According to r2SCAN, against HSE06's band edges, a hydrogen interstitial defect in LiSrYS3 in No. 12 has a defect's donor level, below the conduction-band bottom of 0.46 eV, a defect's deepest level, from the nearer band edge of 0.46 eV, a defect's acceptor level, above the valence-band top of 2.15 eV and a formation energy of interstitial H⁺ at the valence-band top of -0.46 eV.